{"compound": "In4PAsSb2", "space_group": "Ama2", "method": "MACE-MPA-0 (machine-learned potential)", "ΔEf [eV per atom]": -0.16}
{"compound": "Zr2IrRuNi2Si4", "space_group": "C222, orthorhombic", "method": "GGA-PBEsol", "remark": "doubtful: it includes the strain energy of another functional's geometry", "ΔEf [eV per atom]": -0.86}
{"compound": "Cs2Sn2Br3I3", "space_group": "Pmmm", "method": "MACE-MPA-0+D3(BJ) (machine-learned potential)", "ΔEf [eV per atom]": -1.38}
{"compound": "Ru-Co compound RuCo3", "space_group": "C2/m, monoclinic", "method": "r²SCAN", "remark": "doubtful: it includes the strain energy of another functional's geometry", "ΔEf [eV per atom]": 0.12}